| compound | space group | case | method | remark | result |
|---|---|---|---|---|---|
| PtAu4 | No. 166 | - | PBE | - | atomic volume 17 Å3/atom |
| Ag2AlGaTe4 | No. 156 | (2+2) SL | PBEsol | - | atomic volume 30 Å3/atom |
| Fe2CoNiB4 | Pmm2 | 1 + 1 superlattice | PBEsol | - | average distance d_avg from Ni to the 7 nearest atoms 2.121 angstrom |
| GaSe | - | sheet, two layers, parallel, Se over Ga | vdW-DF-cx | - | binding energy per unit area between the two layers 0.282 J m⁻² |
| ordered WSi0.5Ge0.5 | No. 25 | - | r²SCAN | - | atomic volume 15 Å3/atom |
| Co2NiPtGe2Si2 | Pmm2 | 1 + 1 superlattice | PBEsol | - | formation energy -0.4 eV per atom |
| ordered AlAs0.5P0.5 | No. 59 | (2+2) SL | GFN1-xTB (tight binding) | - | bulk elastic modulus 88 GPa |
| Au2Bi2PNCl2 | R3m | 1 + 1 superlattice | vdW-DF-cx | doubtful: it includes the strain energy of another functional's geometry | formation energy 0.2 eV per atom |
| Rb2Li2SeS | No. 11 | (2+2) SL | PBEsol | - | formation energy -1.2 eV per atom |
| BN | - | two-dimensional crystal | PET-OMat-S (machine-learned potential) | doubtful: it includes the strain energy of another functional's geometry | formation energy -1.3 eV per atom |
| MgSiS3 | - | two-dimensional crystal, bilayer, 180° twist, S on top of S | LDA | - | N(E) within ~0.2 eV of E_F 0.323 states/eV per atom |
| TiMoSiGe | No. 187 | (2+2) SL | r²SCAN | - | N(E) within ~0.4 eV of E_F 0.541 states/eV per atom |
| Pb2FeSe2Te | No. 156 | - | WC | - | calculated bandgap energy 0.0 eV |
| MoSeTe | - | two-dimensional crystal | LDA | doubtful: it includes the strain energy of another functional's geometry | formation energy -0.4 eV per atom |
| Bi2Te3 | - | two-dimensional crystal, double layer, interlayer rotation 180°, Te at the Bi top site | PBE+D3(BJ) | - | cell length a 4.345 angstrom; mean NN distance 3.092 angstrom; thickness between the outermost atoms 17.92 angstrom; centre-to-centre interlayer spacing 10.35 angstrom |
| CdF2 | - | two-dimensional crystal, bilayer, 180° twist, F on top of F | PBE+D3(BJ) | - | electron affinity χ 5.1 eV |
| ordered PdGe0.5Si0.5 | No. 31 | - | PBEsol | - | calculated bandgap energy 0.0 eV |
| NbSSe | No. 160 | - | rev-vdW-DF2 | - | atomic volume 21 Å3/atom |
| Al3PAs2 | No. 119 | - | GFN1-xTB (tight binding) | - | atomic volume 22 Å3/atom |
| InGaAl2N4 | I-4 | 1 + 1 superlattice | PBE | - | atomic volume 12 Å3/atom |
| NaAgCl2 | No. 123 | (3+3) SL | PBEsol | - | electron effective mass 0.39 m_0 |
| ScBiSe2Te | - | sheet, two layers, turned 180°, Te over Bi | LDA | - | binding energy per unit area between the two layers 0.290 J m⁻² |
| SnPbCSi | No. 25 | (1+1) SL | PBEsol | - | N(E) within ~0.4 eV of E_F 0.247 states/eV per atom |
| BaSrCuO2Te | No. 99 | (1+1) SL | PBE | - | formation energy -1.7 eV per atom |